Simulation summary

We ran r²SCAN on MgO₂ (space group #140) and found that its net magnetization is 0.00 μB/atom.